Simulation summary

Q: What does PET-OMat-S (machine-learned potential) give for MnZn2 [P4/mmm] (remark: not the ground state)?
A: The lowest optical phonon at the zone centre (negative if imaginary) is 37.23 cm⁻¹.

Task: estimate the PET-OMat-S (machine-learned potential) result for Pt4GeSi [P4/mmm].
Answer: lowest optical phonon at the zone centre (negative if imaginary) 71.13 cm⁻¹

Q: What does MACE-MPA-0 (machine-learned potential) give for In3B2SbAs4 [Imm2]?
A: The lowest optical phonon at the zone centre (negative if imaginary) is 23.89 cm⁻¹.

Q: What does SevenNet-0 (machine-learned potential) give for PbAg2GeO4 [I222]?
A: The lowest optical phonon at the zone centre (negative if imaginary) is -35.32 cm⁻¹.

Task: estimate the r2SCAN result for L10 FeNi (under an applied pressure of 8 GPa).
Answer: lowest optical phonon at the zone centre (negative if imaginary) 222.9 cm⁻¹

Task: estimate the PBEsol result for Sc4AsSe3 [I4/mmm].
Answer: lowest optical phonon at the zone centre (negative if imaginary) 84.10 cm⁻¹

Task: estimate the HSE06 result for Ba2ZnAl [Imm2].
Answer: lowest optical phonon at the zone centre (negative if imaginary) 46.87 cm⁻¹

Task: estimate the HSE06 result for SiGe [P-6m2] (-0.75% biaxial strain in the (10-10) plane).
Answer: lowest optical phonon at the zone centre (negative if imaginary) 68.05 cm⁻¹

Task: estimate the PET-OMat-S (machine-learned potential) result for CoPt3Ni12 [P4/mmm].
Answer: lowest optical phonon at the zone centre (negative if imaginary) 66.72 cm⁻¹

Task: estimate the PET-MAD-S 1.6 (machine-learned potential) result for Na4In4Po3Te [Cm].
Answer: lowest optical phonon at the zone centre (negative if imaginary) 29.71 cm⁻¹

Q: What does PET-OMat-S (machine-learned potential) give for MgZrAu [P4/nmm]?
A: The lowest optical phonon at the zone centre (negative if imaginary) is 55.56 cm⁻¹.

Task: estimate the SevenNet-0 (machine-learned potential) result for Ti2TaNi [Ama2].
Answer: lowest optical phonon at the zone centre (negative if imaginary) 78.16 cm⁻¹

Task: estimate the SevenNet-0 (machine-learned potential) result for Hf2Co [I4/mcm].
Answer: lowest optical phonon at the zone centre (negative if imaginary) 51.27 cm⁻¹

Q: What does PBEsol give for TaRhCoCu [F-43m]?
A: The lowest optical phonon at the zone centre (negative if imaginary) is 169.3 cm⁻¹.

Task: estimate the SevenNet-l3i5 (machine-learned potential) result for Cd2Zr3O8 [C2/m].
Answer: lowest optical phonon at the zone centre (negative if imaginary) 82.73 cm⁻¹

Q: What does PET-OMat-S (machine-learned potential) give for HfNb3N2 [P4mm]?
A: The lowest optical phonon at the zone centre (negative if imaginary) is 108.5 cm⁻¹.